Calculated properties

Crystal	Space group	System	expt.	Functional	Remark	E_form [eV/atom]
TlSiP	R3m	-	-	GGA-PBEsol	-	0.19
NiAu₇	Fm3̄m	-	-	SevenNet-l3i5 (machine-learned potential)	-	0.04
Cs₃LaSc₂S₆	Cm	-	-	vdW-DF3-opt1	-	-1.95
LiSrP	P6̄m2	-	-	r²SCAN	-	-1.07
Cd₂Zn₂S₃Se	Amm2	-	-	GGA-PBEsol	-	-0.69
Li₂HfZnIn₂	I4mm	-	-	OFR2	-	-0.24
TaHf₂S₂Se₄	P3m1	-	-	r²SCAN	doubtful: it includes the strain energy of another functional's geometry	-1.40
Y₄Sc₂C₃	C2/m	-	-	LDA	-	-0.36
AlB₃P₃As	Pm	-	-	SG4	-	-0.12
SrZrAu₂	P4/mmm	-	-	HSE06	-	-0.53
ScAlCl₆	C2	-	-	optB88-vdW	-	-2.14
Ca2RhLiN	P4/mmm	-	-	PET-OMat-S (machine-learned potential)	-	-0.47
InSeF	P6₃mc	-	-	SCAN	-	-1.47
MgScTi	I4mm	-	-	r²SCAN	-	0.04
NbNi₅	P6̄2m	-	-	GGA-PBEsol	-	-0.20
Cd₃Zn₂SeTe₄	I4̄m2	-	-	SG4	-	-0.36
Ge₆STe₅	P3̄m1	-	-	r²SCAN+rVV10+SOC	-	-0.03
β-GaS	-	P63/mmc symmetry prior to optimization	formation enthalpy = -209.2 kJ/mol (298 K)	rev-vdW-DF2	-	-0.74
BaPt₂Cd	R3̄m	-	-	GGA-PBEsol	-	-0.52
LaNiGe2Si	I4mm	-	-	GGA-PBEsol	-	-0.71
Zr₂AgAl	Pmmm	-	-	MS-B86bl	-	-0.28
Nb₄C₃	C2/m	-	-	r²SCAN-L	-	-0.60
NbTi2InB	P4/mmm	-	-	r²SCAN+SOC	-	-0.37
ordered Ba₀.₅Sr₀.₅Au	P4/mmm	-	-	GGA-PBEsol	-	-0.66